Computed values

ordered WSTe₀.₅Se₀.₅ (No. 44)
functional: r²SCAN
density of states within about 0.4 eV of the Fermi level: 0.464 states/eV per atom

C7H3F2As (P21/m), at 4 GPa
functional: HSE06+D3
mean electron mass: 1.81 m_e

NbCoNi₂Al₄ (No. 123)
functional: HSE
density of states within about 0.2 eV of the Fermi level: 0.209 states/eV per atom
spin polarisation near the Fermi level: -6.35 %
largest spin moment on one atom: 1.785 μB

CeNi₂P₂ (No. 139)
functional: GGA-PBEsol
remark: doubtful: the average over energy may be far from the value at the Fermi level itself, and can even change the other way
density of states within about 0.2 eV of the Fermi level: 1.042 states/eV per atom

ZrNbCoSi₂ (No. 119)
functional: GGA-PBEsol
energy of formation: -0.5 eV/atom

Zr3In2Ga (P4/mmm), -2.25% uniaxial strain along [100]
functional: GGA-PBEsol
volume: 20 Å³/atom

n-butane (C₄H₁₀)
functional: HISS
remark: doubtful
hole mass (harmonic mean over directions): 3.101 m_e

Sr₄Au₂O (No. 11)
functional: MS-B86bl
remark: doubtful: it includes the strain energy of another functional's geometry
energy of formation: -1.1 eV/atom

ZrMn₂Pd₉ (No. 123)
functional: LDA
density of states within about 0.4 eV of the Fermi level: 0.775 states/eV per atom
spin polarisation near the Fermi level: 17.65 %
largest spin moment on one atom: 3.622 μB

ordered AlP₀.₄As₀.₂Sb₀.₄ (No. 119)
functional: GGA-PBEsol
mean electron mass: 0.30 m_e

Cs₂NaNF₆ (No. 225)
functional: r2SCAN+D4+SOC
remark: doubtful
hole mass (harmonic mean over directions): 7.240 m_e

ZrSe (No. 189)
functional: r²SCAN
density: 6.224 g/cm³
mean distance to the nearest neighbour: 2.630 Å
lattice constant a: 6.672 Å
lattice constant c: 3.533 Å
mean distance from the Se site to its 5 nearest neighbours: 2.692 Å